{"formula": "molybdenum", "sg": "Im-3m", "case": "Br interstitial, most stable site, Br next to 5 Mo, host Mo displaced off the lattice sites", "xc": "DFT-r2SCAN", "smallest ħω of the three localized Br modes in a rigid host lattice [meV]": 18, "Br vibrational energy ħω (middle of three modes, frozen host lattice) [meV]": 40, "ħω_max of the three Br modes (fixed host) [meV]": 42}